Within r²SCAN, an O atom (bonded to 3 In; 3.33 Å from the defect) at an O vacancy (charge +2; the missing O was bonded to 4 In; nearest metals In at 2.5 Å, In at 2.6 Å, In at 2.6 Å, In at 2.8 Å and In at 3.3 Å) in In₂O₃ (amorphous) (remark: not checked against measurements; a learned potential made the glass; without the cell's charged background, about 0.2 eV higher per unit of positive charge; with the core hole its sign may differ) is found to have an initial-state oxygen 1s core-electron binding energy minus its mean value in the film without defects of 0.17 eV and a ΔE_B(O 1s, initial state) with respect to the same site in the defect-free cell of 0.26 eV.
An O atom (bonded to 2 In and 1 Zn; 2.91 Å from the defect) at interstitial H (charge +1; as a hydroxyl; nearest metals Zn at 2.4 Å, Zn at 2.4 Å, In at 2.7 Å, In at 2.7 Å and In at 2.7 Å) in low-density a-InGaZnO₄ (ρ = 5.24 g/cm³) was studied in r²SCAN (remark: not checked against measurements; a learned potential made the glass; without the cell's charged background, about 0.2 eV higher per unit of positive charge; with the core hole its sign may differ), where its initial-state oxygen 1s core-electron binding energy minus its mean value in the film without defects equals -0.61 eV and its ΔE_B(O 1s, initial state) with respect to the same site in the defect-free cell equals 0.23 eV.
Within r²SCAN, an O atom (bonded to 4 Zn; 2.91 Å from the defect) at interstitial H (charge +1; as a hydroxyl; nearest metals Zn at 2.5 Å, Zn at 2.5 Å, Zn at 2.5 Å, Zn at 2.6 Å and Zn at 2.7 Å) in amorphous In-Zn oxide (In:Zn = 1:3) (remark: not checked against measurements; a learned potential made the glass; without the cell's charged background, about 0.2 eV higher per unit of positive charge; with the core hole its sign may differ) is found to have an initial-state oxygen 1s core-electron binding energy minus its mean value in the film without defects of 0.12 eV and a ΔE_B(O 1s, initial state) with respect to the same site in the defect-free cell of -0.11 eV.
An O atom (bonded to 4 In; 3.04 Å from the defect) (the higher in shift of 2 such) at an O vacancy holding two H (charge +2; as one H on metal and a hydroxyl; the missing O was bonded to 4 In; nearest metals In at 2.1 Å, In at 2.2 Å, In at 2.7 Å, In at 3.1 Å and In at 3.5 Å) in In-Zn-O in the amorphous phase (In:Zn at. ratio 2:1) was studied in r²SCAN (remark: not checked against measurements; a learned potential made the glass; without the cell's charged background, about 0.2 eV higher per unit of positive charge; with the core hole its sign may differ), where its initial-state oxygen 1s core-electron binding energy minus its mean value in the film without defects equals 0.23 eV and its ΔE_B(O 1s, initial state) with respect to the same site in the defect-free cell equals 0.23 eV.
Within r²SCAN, an O atom (bonded to 4 In; 3.97 Å from the defect) (the higher in shift of 2 such) at an O vacancy (charge +2; the missing O was bonded to 4 In; nearest metals In at 2.1 Å, In at 2.2 Å, In at 2.3 Å, In at 2.3 Å and In at 3.4 Å) in In-Zn-O in the amorphous phase (In:Zn at. ratio 5:1) (remark: not checked against measurements; a learned potential made the glass; includes a lasting rearrangement of the glass; without the cell's charged background, about 0.2 eV higher per unit of positive charge; with the core hole its sign may differ) is found to have an initial-state oxygen 1s core-electron binding energy minus its mean value in the film without defects of 0.41 eV and a ΔE_B(O 1s, initial state) with respect to the same site in the defect-free cell of -0.10 eV.
Within r²SCAN, an O atom (bonded to 3 Ga; 3.26 Å from the defect) at interstitial H (charge -1; as a hydroxyl; nearest metals Ga at 2.5 Å, Ga at 2.6 Å, Ga at 2.6 Å, Ga at 2.7 Å and Ga at 2.8 Å) in Ga-Zn-O in the amorphous phase (Ga:Zn at. ratio 5:1) (remark: not checked against measurements; a learned potential made the glass; metals trap two of the electrons, and in HSE06 such forms are almost never as stable as charge +1; without the cell's charged background, about 0.2 eV higher per unit of positive charge; with the core hole its sign may differ) is found to have an initial-state oxygen 1s core-electron binding energy minus its mean value in the film without defects of -0.02 eV and a ΔE_B(O 1s, initial state) with respect to the same site in the defect-free cell of -0.12 eV.
Within r²SCAN, an O atom (bonded to 3 In; 3.24 Å from the defect) at interstitial H (charge -1; as H on metal; nearest metals In at 1.7 Å, Zn at 2.8 Å, In at 3.1 Å, Ga at 3.2 Å and Ga at 3.2 Å) in amorphous In-Ga-Zn oxide (In:Ga:Zn = 3:2:1) (remark: not checked against measurements; a learned potential made the glass; usually not the lowest form at this charge; without the cell's charged background, about 0.2 eV higher per unit of positive charge; with the core hole its sign may differ) is found to have an initial-state oxygen 1s core-electron binding energy minus its mean value in the film without defects of -0.68 eV and a ΔE_B(O 1s, initial state) with respect to the same site in the defect-free cell of -0.39 eV.
An O atom (bonded to 4 In; 2.93 Å from the defect) at an O vacancy holding one H (charge +1; as H on metal; the missing O was bonded to 3 In and 1 Zn; nearest metals In at 2.0 Å, In at 2.2 Å, Zn at 2.2 Å, In at 2.7 Å and In at 3.5 Å) in amorphous 5:1:3 indium-gallium-zinc oxide was studied in r²SCAN (remark: not checked against measurements; a learned potential made the glass; without the cell's charged background, about 0.2 eV higher per unit of positive charge; with the core hole its sign may differ), where its initial-state oxygen 1s core-electron binding energy minus its mean value in the film without defects equals 0.17 eV and its ΔE_B(O 1s, initial state) with respect to the same site in the defect-free cell equals 0.04 eV.